compound & system & functional & remark & thermochemical threshold energy at 0 K [eV] \\
\hline
the gas-phase dissociative electron attachment e⁻ + HfF4(CO) → HfF3(CO)⁻ + F & - & PBE0-D3(BJ)//ωB97X-D3(BJ) & not checked against measurements & 4.64 \\
the gas-phase dissociative electron attachment e⁻ + CFI → CF + I⁻ & - & r2SCAN-D4//ωB97X-D3(BJ) & not checked against measurements & -0.90 \\
gas-phase dissociative ionization e⁻ + ZnMe(SiH3) → ZnMe⁺ + SiH3 + 2 e⁻ & - & ωB97M-V//ωB97X-D3(BJ) & not checked against measurements & 10.28 \\
dipolar dissociation (DD) channel e⁻ + ReO(NH$_{2}$) → [NH$_{2}$]⁻ + [ReO]⁺ + e⁻ (gas phase) & - & B2GP-PLYP-D3(BJ)//ωB97X-D3(BJ) & not checked against measurements; a ground state's spin is unsure & 12.38 \\
dissociative attachment process e + SiHF$_{2}$Cl → Cl⁻ + SiHF$_{2}$ in the gas phase & - & B2GP-PLYP-D3(BJ)//ωB97X-D3(BJ) & not checked against measurements & 1.42 \\
gas-phase dissociative electron attachment e⁻ + TiMeF → TiF + CH3⁻ & - & ωB97M-V//ωB97X-D3(BJ) & not checked against measurements & 2.70 \\
dissociative attachment process e + MoO(OH)$_{2}$ → O⁻ + Mo(OH)$_{2}$ in the gas phase & - & ωB97M-V//ωB97X-D3(BJ) & not checked against measurements; a ground state's spin is unsure & 5.16 \\
gas-phase DEA channel HNO$_{3}$ + e⁻ → NO$_{2}$⁻ + OH & parent molecule: nitric acid & r2SCAN-D4//ωB97X-D3(BJ) & not checked against measurements & 0.10 \\
the gas-phase ion-pair formation e⁻ + Ta(OMe)2 → Ta(OMe)⁺ + OCH3⁻ + e⁻ & - & r2SCAN-D4//ωB97X-D3(BJ) & not checked against measurements; a ground state's spin is unsure & 10.37 \\
gas-phase ion-pair formation e⁻ + AlCl2(NMe2) → AlCl2⁻ + NMe2⁺ + e⁻ & - & B2GP-PLYP-D3(BJ)//ωB97X-D3(BJ) & not checked against measurements; a ground state's spin is unsure; the ion is taken intact, though it has a lower isomer & 10.58 \\
gas-phase dissociative ionization e⁻ + SnCl4(SMe2) → SnCl3(SMe2)⁺ + Cl + 2 e⁻ & - & B2GP-PLYP-D3(BJ)//ωB97X-D3(BJ) & not checked against measurements & 10.04 \\
dipolar dissociation (DD) channel e⁻ + Sc(NCO)$_{3}$ → [NCO]⁻ + [Sc(NCO)$_{2}$]⁺ + e⁻ (gas phase) & - & ωB97M-V//ωB97X-D3(BJ) & not checked against measurements & 8.50 \\
dissociative attachment process e + ScCl$_{2}$I → I⁻ + ScCl$_{2}$ in the gas phase & - & CCSD(T)//ωB97X-D3(BJ) & not checked against measurements & 0.99 \\
gas-phase dissociative ionization e⁻ + AlH3(NEtMe2) → AlH2(NEtMe2)⁺ + H + 2 e⁻ & - & B2GP-PLYP-D3(BJ)//ωB97X-D3(BJ) & not checked against measurements & 8.66 \\
electron-attachment-induced fragmentation of vapor-phase PtCl(CO) into Pt(CO)⁻ and neutral Cl & - & CCSD(T)//ωB97X-D3(BJ) & not checked against measurements & 1.78 \\
dissociative ionisation of gas-phase B$_{2}$Cl$_{4}$ by electron impact, giving BCl$_{2}$⁺, neutral BCl$_{2}$ and 2 outgoing electrons & parent molecule: diboron tetrachloride & PBE0-D3(BJ)//ωB97X-D3(BJ) & not checked against measurements & 11.62 \\